First-principles data

[r2SCAN+rVV10] monoclinic CrTa2Se6 (space group C2/m): net magnetic moment μ = 0.28 μB/atom
[r2SCAN+rVV10] monoclinic Eu2GaI (space group P2_1/m): net magnetic moment μ = 0.00 μB/atom
[r2SCAN] Fr2KAgF6 (space group Fm-3m): net magnetic moment μ = 0.00 μB/atom
[r2SCAN] monoclinic Ni2Pd4Pt3 (space group C2/m): net magnetic moment μ = 0.48 μB/atom
[r2SCAN] tetragonal CoRh9Ir2 (space group P4/mmm): net magnetic moment μ = 0.00 μB/atom
[r2SCAN] tetragonal Sc4ZrIn3 (space group I4/mmm): net magnetic moment μ = 0.00 μB/atom
[r2SCAN] V2Pd (space group P4/nmm): net magnetic moment μ = 0.00 μB/atom
[r2SCAN] Mg2TiGa (space group P4/mmm): net magnetic moment μ = 0.00 μB/atom
[r2SCAN] TaCo4Ga3 (space group I4/mmm): net magnetic moment μ = 0.34 μB/atom
[r2SCAN] tetragonal LaCoCuSi2 (space group I-4m2): net magnetic moment μ = 0.33 μB/atom
[r2SCAN+rVV10] monoclinic Fr3NpCl6 (space group C2/m): net magnetic moment μ = 0.40 μB/atom
[r2SCAN+U+rVV10] monoclinic CuMnBr4 (space group P2): net magnetic moment μ = 0.67 μB/atom
[r2SCAN] hexagonal NbNiGa (space group P6_3/mmc): net magnetic moment μ = 0.00 μB/atom
[r2SCAN] monoclinic Rb2HgNp3O12 (space group C2/m): net magnetic moment μ = 0.06 μB/atom
[r2SCAN+rVV10] monoclinic USn2Cl8 (space group C2/m): net magnetic moment μ = 0.00 μB/atom
[r2SCAN] hexagonal Zr6MnAs2 (space group P-62m): net magnetic moment μ = 0.00 μB/atom
[r2SCAN+rVV10] triclinic C11H8FeN4O7 (space group P-1): net magnetic moment μ = 0.13 μB/atom
[r2SCAN] monoclinic Sc2Zr (space group C2/c): net magnetic moment μ = 0.00 μB/atom
[r2SCAN] orthorhombic Bi2HgPuO8 (space group Cmmm): net magnetic moment μ = 0.00 μB/atom
[r2SCAN] tetragonal Co2Rh4GaAl (space group P4/mmm): net magnetic moment μ = 0.75 μB/atom
[r2SCAN] triclinic Rb2KCdF6 (space group P-1): net magnetic moment μ = 0.10 μB/atom
[r2SCAN] CaCrNiP2 (space group I-4m2): net magnetic moment μ = 0.39 μB/atom
[r2SCAN+U] triclinic MnTiV2O6 (space group P1): net magnetic moment μ = 0.10 μB/atom
[r2SCAN+U] monoclinic Co2TeO3 (space group C2/c): net magnetic moment μ = 0.00 μB/atom